Computed values

Calculations on Al6 Ir5 in Immm with r2SCAN yield a minimum iridium–aluminum bond distance d_min of 2.54 angstrom.
Calculations on Ta8Nb in I4/mmm with r2SCAN yield an absorptive part of the interband relative permittivity at 3 eV of 15 and an absorptive part of the interband relative permittivity at 5 eV of 16.
Calculations on Mg5NpN5 in C2/m with r2SCAN yield a per-atom electron population of the occupied Np(6d) states of 2.1, a VBM-referenced center of mass of the occupied Np 6d partial DOS of -4.95 eV, a per-atom electron population of the occupied Np(5f) states of 3.8, a VBM-referenced center of mass of the occupied Np 5f partial DOS of -2.37 eV, a per-atom electron population of the occupied N(2p) states of 4.4 and a VBM-referenced center of mass of the occupied N 2p partial DOS of -3.50 eV.
Calculations on Bi1 Fe1 Mn1 O6 Sr1 in R3 with r2SCAN+U yield an absolute value of eQV_zz/h at the bismuth nucleus of 191 MHz, a highest zero-field quadrupole resonance frequency of the Bi nuclei of 31.8 MHz, an EFG tensor eigenvalue Vzz for Mn of -0.20 ×10²¹ V/m², a (Vxx − Vyy)/Vzz at the Mn site of 0.00, an absolute value of eQV_zz/h at the manganese nucleus of 1.62 MHz and a highest zero-field quadrupole resonance frequency of the Mn nuclei of 0.486 MHz.
With HSE06, we obtain for Br6 Cs2 In1 Li1 in R-3m a theoretical band-gap energy of 3.42 eV.
With r2SCAN+rVV10, we obtain for C₁₅H₁₂N₂O₆ in P-1 a distance to the convex hull of 339 meV per atom, a cohesive energy Ec of 5.10 eV atom⁻¹ and a mass per unit volume of 1.63 g/cc.
Calculations on Ru3 Ta4 V1 in P4/mmm with r2SCAN yield a real part of the dielectric constant at a wavelength of 633 nm of 2.7 and an imaginary part of the relative permittivity at 633 nm of 37.
With r2SCAN, we obtain for Cr2 Mo1 Pt9 in P4/mmm a minimum chromium–platinum bond distance d_min of 2.73 angstrom, a minimum molybdenum–platinum bond distance d_min of 2.75 angstrom and a shortest Pt–Pt bond length of 2.75 angstrom.
With r2SCAN, we obtain for Ga4 Mg2 Sr3 in C2/m a ρλ product along the least favorable axis of 41.1 ×10⁻¹⁶ Ω m².
With r2SCAN+rVV10, we obtain for Cr1 Mn1 Na2 Te4 in P2/m a volume magnetization μ0M of 0.39 T and a degree of spin polarisation at the Fermi energy of 99 %.
With r2SCAN, we obtain for Li3 Nb1 O4 in C2/m a valence-band separation Ev1 − Ev2 of 0.00 eV.
With r2SCAN, we obtain for Hf2Pt2Cu2InAl in P-4m2 a spectral reflectance R(λ) at 450 nm of 39 %, a spectral reflectance R(λ) at 550 nm of 41 %, a spectral reflectance R(λ) at 633 nm of 54 % and a spectral reflectance R(λ) at 650 nm of 57 %.